TaMoS2Se2 (space group #156) by SevenNet-l3i5 (machine-learned potential) (remark: doubtful: it includes the strain energy of another functional's geometry) => energy of formation -0.81 eV per atom
Pb2CdWO6 (space group #44) by LAK (remark: doubtful: it includes the strain energy of another functional's geometry) => energy of formation -1.86 eV per atom
La5N4P (space group #12) by PET-MAD-S 1.6 (machine-learned potential) => energy of formation -1.60 eV per atom
SrHfZn6Ge3 (space group P-6) by DFT (PBE) (remark: doubtful: it includes the strain energy of another functional's geometry) => energy of formation -0.19 eV per atom
TaNbS2Se2 (space group #187) by PBE+D3(BJ) => energy of formation -0.98 eV per atom
wurtzite InN (space group P63mc) by PET-OMat-S (machine-learned potential) => energy of formation 0.03 eV per atom [experiment: formation enthalpy -21 kJ/mol (wurtzite, 298 K)]
SrCaZrTiO6 (space group F-43m) by MACE-MPA-0 (machine-learned potential) => energy of formation -3.27 eV per atom
Mn4PtNi5 (space group P4/mmm) by r2SCAN meta-GGA (remark: doubtful: it includes the strain energy of another functional's geometry) => energy of formation -0.23 eV per atom
Cs2CuAlCl6 (space group Fm-3m) by PET-OMAD-S (machine-learned potential) => energy of formation -1.53 eV per atom
Ta2Nb2ZrMoN6 (space group #174) by DFT (PBEsol) => energy of formation -1.30 eV per atom
PbCdTe2 (space group #160) by revPBE => energy of formation -0.38 eV per atom
InGa5As3Sb3 (space group #156) by DFT (PBE) (remark: doubtful: it includes the strain energy of another functional's geometry) => energy of formation -0.17 eV per atom
Nb4IrCu3 (space group #123) by RPBE => energy of formation -0.07 eV per atom
PbZrO3 (space group #62) by DFT (PBE) => energy of formation -2.48 eV per atom
VSnS4 (space group P-3m1) by rev-vdW-DF2 (remark: doubtful: it includes the strain energy of another functional's geometry) => energy of formation -0.68 eV per atom
Pt3Ni4 (space group Cm), spins ferromagnetic by DFT-LDA (remark: doubtful: it includes the strain energy of another functional's geometry) => energy of formation 0.00 eV per atom